AlSb, C on the Sb site
functional: HSE06 + a hydrogenic model with r2SCAN's band mass
remark: spin-orbit coupling matters here, and is left out; not checked against measurements
transition level above valence band (0/-1): 0.06 eV
transition level below conduction band (0/-1): 1.70 eV

hydroxylated (101) face of α-cristobalite (SiO<sub>2</sub>) bearing 4.9 Q³ silanols per nm², etch step (*O)3SiF + COF2(g) → (*O)2SiF2 + *OCOF (COF2 breaking the Si-O back bond), simulation cell of 1.63 nm²
functional: transition-state theory on HSE06-D3(BJ)//r2SCAN+rVV10 with a CCSD(T) cluster correction
remark: r2SCAN+rVV10 missed its lab check on barriers
log10 of the rate of crossing the barrier in s⁻¹ (from the gas at 1 Torr, per free site, 25 °C): -29.7
log10 of the rate of crossing the barrier in s⁻¹ (from the gas at 1 Torr, per free site, 250 °C): -16.6
log10 of the rate of crossing the barrier in s⁻¹ (from the gas at 1 Torr, per free site, 600 °C): -9.5
log10 of the rate constant of crossing the barrier in s⁻¹ (from the adsorbed state, 25 °C): -25.0
log10 of the rate constant of crossing the barrier in s⁻¹ (from the adsorbed state, 250 °C): -9.4
log10 of the rate constant of crossing the barrier in s⁻¹ (from the adsorbed state, 600 °C): -1.1

aqueous conversion of [WO2(C2H5O2)(OH)(H2O)] (octahedral, singlet, ligand bound by 1 alcohol O and 1 alcohol OH, protonated at coordinated alcohol O) to [WO(C2H4O2)(OH)2(H2O)] (octahedral, singlet, ligand bound by 2 alcohol O), balanced by liquid water; ligand, in any protonation state: ethylene glycol
functional: ωB97M-V/SMD//B3LYP-D4 with 12 explicit outer waters and a learned potential's vibrations
remark: not checked against measurements; unsure by about 10 kJ/mol
standard Gibbs energy change at 25 °C: 22.0 kJ/mol

initially clean Ni(110) after adsorption of 2.9 H atoms per nm², surface area of 0.68 nm² per cell
functional: RPBE//r2SCAN+rVV10
remark: its electronic state is in doubt; r2SCAN+rVV10 missed its lab check on level shifts
work function: 4.33 eV
change in work function from the unmodified surface: 0.02 eV

CH2CHCHC adsorbed on Rh(211)
functional: r2SCAN+rVV10//rev-vdW-DF2
remark: the same calculation in rev-vdW-DF2 missed its lab check; the slab's lower magnetic state isn't used
formation energy (against CH4(g) and H2(g)): 2.99 eV

underdense amorphous InGaZnO<sub>4</sub> of density 4.75 g/cm³, Zn atom (bonded to 3 O; to 4 O without the defect; 2.31 Å from the defect) at an O vacancy holding one H (charge -1; as H on metal; the missing O was bonded to 1 In and 3 Zn; nearest metals Zn at 1.7 Å, In at 2.0 Å, Zn at 2.3 Å, Zn at 3.1 Å and Zn at 3.2 Å)
functional: r²SCAN
remark: such values missed their lab check; a learned potential made the glass; it may ionize in a larger cell; metals trap two of the electrons, and in HSE06 such forms are almost never as stable as charge +1; the sign means little, as η is near 1
quadrupole coupling C_Q of ⁶⁷Zn: -41.3 MHz
field-gradient asymmetry η: 0.97

the reactant complex of the gas-phase oxidative addition PtCl2(CO) + CH3CH2I → Pt(C2H5)Cl2I(CO), singlet
functional: PW6B95-D3(BJ)//ωB97X-D3(BJ)
remark: not checked against measurements
enthalpy at 298 K relative to the separated reactants: -128.1 kJ/mol

Al<sub>7</sub>InN<sub>8</sub> (Cm), Bi on the In site, atomically ordered alloy
functional: r²SCAN
Bader charge of the Bi atom (defect charge +2): 1.90 e
Bader charge of the Bi atom (defect charge +1): 1.63 e
Bader charge of the Bi atom (defect charge 0): 1.42 e

freestanding (010)-oriented monoclinic ZrO<sub>2</sub> (P21/c) thin film with a thickness of 6 cation layers, 2 O replaced by 2 F apiece on each surface per 27 Å² cell
functional: HSE06 on r2SCAN+rVV10 geometries
remark: not checked against measurements; the k-mesh can miss a band edge
ionisation energy (mean of both faces): 9.95 eV
electron affinity (mean of both faces): 4.54 eV
computed band gap (counting any surface states): 5.40 eV

8-formula-unit anatase TiO<sub>2</sub> cell containing 2 Ga_Ti and 2 Cl_O, minimum-energy configuration among those examined, no residual stress, sp. gr. P21, anatase parent-cell axes (a ≤ b), monodomain at constant strain and 0 K
functional: GGA-PBEsol
remark: the same calculation in r2SCAN+rVV10 missed its lab check; the anatase cell is probably only metastable
mean static permittivity: 25.9
static permittivity along a: 31.8
static permittivity along b: 31.8
static permittivity along c: 14.3

hydrogen-terminated Si<sub>0.5</sub>Ge<sub>0.5</sub> (100)-(2×1) with singly capped dimer atoms, modified by adding 3.3 × 10¹⁴ cm⁻² of HF, recoil ejection of GeH2 from the surface, individual trajectory after a 6.368 eV surface-normal kick toward the vacuum on GeH<sub>2</sub> as a whole, linked to the slab by 2 Ge–Si bonds, its Ge located 3.16 Å below the uppermost atom, 1.22 nm² cell at 0 K
functional: r2SCAN molecular dynamics
magnetic moment within the GeH2's atomic spheres (at 13.3 fs): 0.00 μB
magnetic moment within the GeH2's atomic spheres (at 28.3 fs): 0.00 μB
magnetic moment within the GeH2's atomic spheres (at 46.3 fs): 0.00 μB
magnetic moment within the GeH2's atomic spheres (at 74.8 fs): 0.00 μB
magnetic moment within the GeH2's atomic spheres (at 141.7 fs): 0.00 μB
magnetic moment within the GeH2's atomic spheres (at 222.34 fs): 0.00 μB

amorphous In-Ga-Zn-O (In:Ga:Zn = 2:2:1), O atom (bonded to 2 In and 1 Ga; to 2 In and 2 Ga without the defect; 2.96 Å from the defect) at interstitial H (charge +1; as a hydroxyl; nearest metals In at 2.4 Å, In at 2.6 Å, Ga at 2.7 Å, In at 3.1 Å and In at 3.3 Å)
functional: HSE06 on r2SCAN geometries
remark: such values missed their lab check; a learned potential made the glass; includes a lasting rearrangement of the glass
quadrupole coupling C_Q of ¹⁷O: -4.54 MHz

the reaction HCHO* → HCO* + H* on Al/Ni-terminated NiAl(110)
functional: rev-vdW-DF2
C-H distance in the transition state (breaking bond): 1.73 Å
magnitude of the transition state's imaginary frequency (rigid slab): 667 cm-1
net Bader charge on the adsorbate in the transition state: -1.00 e
zero-point correction to the forward barrier: -0.16 eV

otherwise H-covered Si(001) with a (2×1) reconstruction, reaction SiH2Cl* + H* → SiH2* + HCl(g) (elimination from an adsorbed fragment; the group's Cl leaves with the other site's H, and its Si atom bonds to that site) at the two atoms of one dimer (Si-SiH2Cl and Si-H), A = 2.36 nm² per surface cell
functional: transition-state theory on rev-vdW-DF2//r2SCAN+rVV10
remark: not checked against measurements
log10 of the rate constant of crossing the barrier in s⁻¹ (from the start of the path, 400 °C): -4.9
log10 of the rate constant of crossing the barrier in s⁻¹ (from the start of the path, 600 °C): -0.8
log10 of the rate constant of crossing the barrier in s⁻¹ (from the start of the path, 800 °C): 1.8
log10 of the rate constant of crossing the barrier in s⁻¹ (from the start of the path, 1000 °C): 3.6

reactant complex of the gas-phase reaction Ru(C2H5)Cp(CO)2 + Si(OH)(NH2)3 → Ru(OSi(NH2)3)(C2H5)(CO)2 + CpH, singlet; second reactant: a molecular model of a silanol on nitride; surface modeled: silicon nitride
functional: ωB97M-V//ωB97X-D3(BJ)
remark: not checked against measurements
enthalpy at 298 K relative to the separated reactants: -26.2 kJ/mol

(111) SrO/BaO superlattice in the rock-salt structure, 1/1 cation-layer stacking, stress-free
functional: r2SCAN+rVV10
remark: not checked against measurements
energy relative to 0.5 rock-salt SrO + 0.5 rock-salt BaO: 44.7 meV per formula unit

Ru (P6<sub>3</sub>/mmc), substitutional Zn solute on the Ru site at a coherent (10-12) twin boundary
functional: r²SCAN
remark: not checked against measurements; the reference site may not be converged
segregation energy (on the tighter site in the fault plane, negative if bound): -0.447 eV

θ-Al<sub>2</sub>O<sub>3</sub>, interstitial H atom complexed with Si on the Al site, most stable geometry for each charge state
functional: HSE
remark: the pair may not be bound; not checked against measurements
lowest principal value of the elastic dipole (positive if it expands the crystal) (charge +2, Fermi level at the valence band top): -4.2 eV
middle principal value of the elastic dipole (positive if it expands the crystal) (charge +2, Fermi level at the valence band top): 2.3 eV
highest principal value of the elastic dipole (positive if it expands the crystal) (charge +2, Fermi level at the valence band top): 6.3 eV

Si3N4 on the polar faces of GaN, N atom (bonded to 1 H at 1.03 Å, 2 Si at 1.83 to 1.88 Å and 1 Ga at 1.99 Å; 3.0 Å from the defect's centre; 1.0 Å into the amorphous Si3N4 from the interface at the Ga face (0001) of GaN) at an N vacancy (charge -1; 3.7 Å into the amorphous Si3N4 from the interface at the Ga face (0001) of GaN) in a stack
functional: HSE06 ΔSCF
remark: atoms' shifts narrowly missed their lab check; one small model of the interface; includes a wider rearrangement of the stack; atoms move off their sites; includes this model's interface dipole
core-level N 1s binding-energy shift (relative to the mean line inside the GaN without the defect): 0.94 eV

reaction SiHCl<sub>2</sub>(g) + e⁻ → SiCl<sub>2</sub>⁻(g) + H(g)
functional: ωB97M-V//ωB97X-D3(BJ)
remark: not checked against measurements
thermochemical threshold energy at 0 K: 0.77 eV

bare Mo(110), Si atom (bonded to 4 Mo of the surface) of reacted SiH2I2 (split into Si (on Mo), 2 × H (on Mo) and 2 × I (on Mo)), coverage 0.89 per nm²
functional: r2SCAN on r2SCAN+rVV10 geometries
remark: other products may be lower
Bader charge of Si (ground state): -0.30 e
Bader charge of Si (with the core hole, counting its charge): -0.78 e
adsorbate's gain of Bader electrons with the core hole (which overstates the charge transfer): 1.47

H atom transfer from adsorbed CH<sub>3</sub>NH to the Si-terminated NiSi<sub>2</sub>(111) surface, leaving CH<sub>3</sub>N*
functional: optB88-vdW//rev-vdW-DF2
remark: the same calculation in rev-vdW-DF2 missed its lab check
activation barrier from the adsorbed reactant: 1.66 eV

gas-phase reaction BMeCl2 → BCl2 + Me
functional: ωB97M-V//PBE0-D3(BJ)
remark: not checked against measurements
bond dissociation enthalpy at 298 K: 452.1 kJ/mol
Gibbs energy of reaction at 298 K and 1 bar: 406 kJ/mol
Gibbs energy of reaction at 500 K and 1 bar: 373 kJ/mol
Gibbs energy of reaction at 700 K and 1 bar: 340 kJ/mol

orthorhombic ZrPbO<sub>3</sub>, Cd on the Pb site, on the 4h site with 8 O neighbours at a mean 2.73 Å, elemental reservoirs
functional: rev-vdW-DF2 with HSE06 band edges
remark: not checked against measurements
formation energy with Fermi level in mid gap: 0.75 eV
most stable charge with Fermi level in mid gap: 0.00 e

B<sub>2</sub>H<sub>6</sub> on the clean Ti-terminated TiN(111) surface, coverage 1.08 per nm², reacted: split into 2 × BH2 (on Ti) and 2 × H (on Ti), 4 B-H bonds opened
functional: r2SCAN+rVV10
remark: may include a change of the slab's magnetic state; the slab's magnetism is unchecked; the slab's magnetism is probably much exaggerated
shortest bond from adsorbate B to surface Ti: 2.08 Å
shortest bond from adsorbate H to surface Ti: 1.89 Å

amorphous In-Zn oxide (In:Zn = 1:3), 12 non-hydroxyl O atoms (those within 4 Å of the defect) at interstitial H (charge -1; as a hydroxyl; nearest metals In at 2.4 Å, Zn at 2.5 Å, Zn at 2.6 Å, Zn at 2.8 Å and Zn at 2.9 Å)
functional: r²SCAN
remark: not checked against measurements; a learned potential made the glass; it may ionize in a larger cell; metals trap two of the electrons, and in HSE06 such forms are almost never as stable as charge +1; includes a lasting rearrangement of the glass; without the cell's charged background, about 0.2 eV higher per unit of positive charge
mean initial-state O 1s binding-energy shift (relative to the same atoms without the defect): -0.02 eV

cleavage of the B–O bond in the [BF<sub>2</sub>(OH)-OH]⁻ anion by aqueous HF, reactants plus 3 explicit H2O, etchant conc. 1 M, dissociative mechanism
functional: LC-ωPBE-D3(BJ)/SMD//B3LYP-D4
remark: this method missed its lab check; no saddle was found, so a constrained structure stands in for it
Gibbs energy of the first transition state relative to the separated reactants (B-O breaks, 25 °C): 62.0 kJ/mol
Gibbs energy of the second transition state relative to the separated reactants (B-F forms, 25 °C): 69.3 kJ/mol

WCl<sub>5</sub> + SiH<sub>2</sub> → W(SiH<sub>2</sub>Cl)Cl<sub>4</sub> (insertion, gas phase)
functional: ωB97X-D3(BJ)
remark: the bond is only partly broken in the product
reaction entropy at 298 K and 1 bar: -155.0 J/(mol K)
zero-point contribution to the reaction enthalpy: 18.0 kJ/mol

substrate-free Hf<sub>0.5</sub>Zr<sub>0.5</sub>O<sub>2</sub> film 5 cation layers thick, cut parallel to the (101) plane of the tetragonal P42/nmc crystal, indexed on a 3.6 × 3.6 × 5.2 Å cell, Hf and Zr in alternate planes, in-plane lattice relaxed, with areas as cut, bare
functional: r2SCAN+rVV10
remark: not checked against measurements; the k-mesh can miss a band edge
electron affinity (from the bulk band edge, face with the higher vacuum level): 3.02 eV
electron affinity (from the bulk band edge, face with the lower vacuum level): 2.88 eV

gas-phase dissociative electron attachment e⁻ + Al(MeCp)Me2 → AlMe2⁻ + MeCp
functional: B2GP-PLYP-D3(BJ)//ωB97X-D3(BJ)
remark: not checked against measurements
thermochemical threshold energy at 0 K: 2.53 eV

Mo-site Ti in the (112)[1-10] symmetric tilt GB of MoSi<sub>2</sub> (C11b), GB solute coverage = 2.44 atoms nm⁻²
functional: r2SCAN + Landauer transport
remark: this method missed its lab check on pure metals' clean boundaries; may not be converged; sensitive to the cell, as the crystal has few channels
specific resistance added to the clean boundary's: 12.2 fΩ m²
specific resistance: 27.0 fΩ m²
mean electron reflection probability: 77.8 %
Landauer conductance per area: 0.02882 ×10¹⁵ S/m²

substitutional Cu on the Ru site in amorphous Ru<sub>37</sub>Ta<sub>37</sub>N<sub>26</sub>, site-averaged
functional: PBEsol on r2SCAN geometries
remark: not checked against measurements; a learned potential made the glass; only 2 sites gave a value
substitution energy (against bulk Cu and bulk Ru): 0.67 eV